Computed values

Within r2SCAN+U, monoclinic CaNpO₄ [C2/m, monoclinic] is found to have a volume magnetization μ_0M of 0.15 T.
Within r2SCAN, EuHf(SO4)3 [R3c] is found to have a volume magnetization μ_0M of 0.29 T.